First-principles data

When Te substituting for Br in CsGeBiBr6 [P312] (1 in 18) is calculated with DFT (PBEsol), the substitution energy is 2.28 eV.